## As₂GaIn₄P₃ (Imm2), (100) facet, thickness t = 6.2 Å
DFT-PBEsol results
specific surface energy: 0.67 J/m2

## TiPtCuAl (F-43m), (110) surface, 4.3 Å film
DFT-r2SCAN results
specific surface energy: 1.80 J/m2

## InAs (P42/mnm), (001) surface, 8.6 Å film
MACE-MPA-0 (machine-learned potential) results
specific surface energy: 0.46 J/m2
measured: InAs (F-43m): surface energy 0.43 J/m² (single crystal, (110) face, indentation)

## La₂Ni₂Zn (Immm), (100) facet, thickness t = 4.3 Å
MACE-MPA-0 (machine-learned potential) results
specific surface energy: 0.84 J/m2